With PBEsol on rescaled r²SCAN geometries, we obtain for F at a vacancy trap on the Nb sublattice of niobium monocarbide [Fm-3m] (F with 5 Nb and 7 C neighbors, host C shifted to off-lattice positions) (remark: not checked against measurements) a binding energy Eb between the vacancy and the F interstitial (zero-point vibrations omitted, positive if binding is favourable) of 3.89 eV and a F–vacancy binding energy (relative to interstitial F, positive for attraction, with r2SCAN ZPE correction) of 3.89 eV. With r²SCAN+rVV10 on rescaled r²SCAN geometries, we obtain for F trapped at a vacancy of C in Mo2C [Pbcn] (F next to 4 Mo and 2 C) (remark: not checked against measurements) a binding energy Eb between the vacancy and the F interstitial (zero-point vibrations omitted, positive if binding is favourable) of 0.73 eV and a F–vacancy binding energy (relative to interstitial F, positive for attraction, with r2SCAN ZPE correction) of 0.69 eV. Calculations on F trapped at a vacancy of C in Ti2AlC [P63/mmc] (F next to 6 Ti) with DFT-r2SCAN (remark: not checked against measurements) yield a binding energy Eb between the vacancy and the F interstitial (zero-point vibrations omitted, positive if binding is favourable) of 1.43 eV and a binding energy Eb between the vacancy and the F interstitial (zero-point vibrations included, positive if binding is favourable) of 1.41 eV.